Li2PtSb (space group F-43m)
functional: r²SCAN+rVV10
computed VBM–CBM gap: 0.00 eV

LiBiO₂(101) slab (space group Pbcm)
functional: r2SCAN meta-GGA
ionization potential: 4.40 eV

ScTa₂C₃(131) slab (space group C2/m)
functional: r2SCAN meta-GGA
γ_surf: 1.62 J m⁻²

monoclinic gadolinium oxide (space group C2/m)
functional: r²SCAN+rVV10
remark: the magnetic order is undecided
largest atomic magnetic moment: 6.85 Bohr magnetons
magnetization: 0.00 T
FM stabilisation energy against the most favourable competing order: -4 meV per magnetic atom

SrRh₂O₄ (space group Pmmn)
functional: HSE06 hybrid DFT
computed smallest direct gap: 3.21 eV
computed E_g (with SOC): 3.19 eV

Ni2Co3O8 (space group Imm2)
functional: r2SCAN meta-GGA
bulk modulus: 178 GPa

Cd3TeS2 (space group Fdd2), gap: HSE06, wavelength: 589, thickness: 500
functional: an independent-particle absorption spectrum (r²SCAN+rVV10, shifted to HSE06's gap)
computed energy of the absorption threshold above the fundamental gap: 0.10 eV
589 nm refractive index: 2.71
birefringence at a wavelength of 589 nm: 0.034

Al2S3 (space group Cc)
functional: HSE06 hybrid DFT
computed smallest direct gap: 3.54 eV
experimental value: Al2S3 (α, P61): band gap = 4.1 eV (300 K)